Calculated properties

1. C8H10Cl2MnN4O2 [C2/c], (110) surface, ending in Cl over half a plane of H and H: r2SCAN+rVV10 offset of occupied surface levels above the VB edge 0.41 eV, isotropic part of the surface stress tensor (positive for tension) 0.2 N/m
2. double perovskite Ba₂MgWO₆, (110)-oriented surface, 2 O termination above Ba₂MgWO₂: r2SCAN offset of occupied surface levels above the VB edge 0.45 eV, isotropic part of the surface stress tensor (positive for tension) 0.3 N/m
3. orthorhombic MgAlBO₄ [Pnma], (110)-oriented surface, BO termination above 2 O and O: r2SCAN offset of occupied surface levels above the VB edge 1.26 eV, surface LUMO depth below the bulk conduction band minimum 1.69 eV, isotropic part of the surface stress tensor (positive for tension) -0.4 N/m
4. monoclinic KGaCr₂O₈ [C2/m], (001)-oriented surface, half a plane of K termination above O: r2SCAN offset of occupied surface levels above the VB edge 0.15 eV, isotropic part of the surface stress tensor (positive for tension) -0.2 N/m